First-principles data

Calculations on wurtzite ZnO with 8.33% Cd on the cation sublattice (fully relaxed, single Zn₄₄Cd₄O₄₈ SQS) with GGA-PBEsol (remark: not checked against measurements; the gap is narrow, which makes responses unsure) yield an electromechanical coupling kt² of 7.4 %.

Calculations on wurtzite ZnO with 16.7% Sr on the cation sublattice (fully relaxed, single Zn₄₀Sr₈O₄₈ SQS) with r²SCAN (remark: not checked against measurements) yield an electromechanical coupling kt² of 10.1 %.

With GGA-PBEsol, we obtain for wurtzite GaN with 8.33% La on the cation sublattice ((0001) film, +2% biaxial strain, one Ga₄₄La₄N₄₈ SQS) (remark: not checked against measurements) an electromechanical coupling kt² of 3.8 %.

Calculations on wurtzite GaN with Zn on 8.33% of the cation sites and Sn on 8.33% of the cation sites (stress-free, one quasi-random Ga40Zn4Sn4N48 cell) with GGA-PBEsol (remark: not checked against measurements) yield an electromechanical coupling kt² of 2.0 %.